- Cs1 F3 Na2 (Immm, no. 71), (0 1 0) surface, film 6.9 angstroms in thickness: DFT (LDA) (remark: doubtful: it includes the strain energy of another functional's geometry) surface energy γ 0.5 J m-2
- Ga2 Ru2 V3 (R-3m, no. 166), (10-11) surface, film 7.2 angstroms in thickness: DFT-PBEsol surface energy γ 2.9 J m-2
- In1 Sc1 Se2 (R3m, no. 160), (11-20) surface, film 3.8 angstroms in thickness: DFT-PBEsol surface energy γ 0.4 J m-2
- Cu2 Mg1 Sc1 (Fm-3m, no. 225), (1 1 0) surface, film 8.9 angstroms in thickness: HSEsol (remark: doubtful: it includes the strain energy of another functional's geometry) surface energy γ 1.3 J m-2
- Ag2 Ca3 Zn1 (Cmmm, no. 65), (1 0 0) surface, film 7.7 angstroms in thickness: DFT-HSE06 (remark: doubtful: it includes the strain energy of another functional's geometry) surface energy γ 0.6 J m-2
- HfNbN2 (Pbcm), (110) surface, 8.0 Å film: vdW-DF (remark: doubtful: it includes the strain energy of another functional's geometry) surface energy γ 2.4 J m-2
- Si2C (P2/m), (010) surface, 7.7 Å film: DFT-PBEsol surface energy γ 1.8 J m-2
- YZn2Ga2 (I4/mmm), (100) surface, 10.1 Å film: vdW-DF3-opt2 (remark: doubtful: it includes the strain energy of another functional's geometry) surface energy γ 1.2 J m-2